1. V5WRu4 (110) (P4/mmm), d_slab = 8.5 Å: GGA-PBEsol surface formation energy 2.83 J/m^2
2. La2YIn3Te6 (010) (C2/m), d_slab = 13.3 Å: r²SCAN surface formation energy 0.49 J/m^2
3. CsUAuTe3 (Cmcm), (110) surface, 8.4 Å film: GGA-PBEsol surface formation energy 0.40 J/m^2
4. TiGeO4 (110) (C2/m), d_slab = 7.0 Å: r²SCAN surface formation energy 0.69 J/m^2
5. Zr4CoPt (100) (I422), d_slab = 9.7 Å: GGA-PBEsol surface formation energy 2.03 J/m^2
6. BaSbO2Cl (100) (Cmcm), d_slab = 5.8 Å: r2SCAN+D3(BJ) surface formation energy 0.86 J/m^2
7. Nb2Ru3Al (101) (P4/mmm), d_slab = 11.7 Å: HSE (remark: doubtful: it includes the strain energy of another functional's geometry) surface formation energy 2.83 J/m^2
8. CdZn4S2Te3 (010) (Cm), d_slab = 6.2 Å: WC (remark: doubtful: it includes the strain energy of another functional's geometry) surface formation energy 0.42 J/m^2
9. CdHg2Te3 (010) (Cc), d_slab = 6.9 Å: r2SCAN+D3(BJ)-ATM+SOC (remark: doubtful: it includes the strain energy of another functional's geometry) surface formation energy 0.31 J/m^2
10. Hf4CuGa (101) (P4/mcc), d_slab = 6.1 Å: PET-OMat-S (machine-learned potential) surface formation energy 1.70 J/m^2
11. B-Ta2O5 (001), d_slab = 10.7 Å: PET-OMAD-S (machine-learned potential) surface formation energy 1.75 J/m^2
12. AgIn5Sb (100) (I4mm), d_slab = 8.2 Å: LDA (remark: doubtful: it includes the strain energy of another functional's geometry) surface formation energy 0.58 J/m^2
13. BaMg3 (110) (Fm-3m), d_slab = 11.0 Å: PET-MAD-S 1.6 (machine-learned potential) surface formation energy 0.41 J/m^2
14. Hg2ZnTe3 (Cc), (010) surface, 20.3 Å film: PET-OMAD-S (machine-learned potential) surface formation energy 0.23 J/m^2
15. Co5Pd (10-10) (P-3m1), d_slab = 8.8 Å: r²SCAN surface formation energy 2.18 J/m^2
16. Ca3Ir2B (100) (C2/c), d_slab = 9.0 Å: r²SCAN surface formation energy 1.13 J/m^2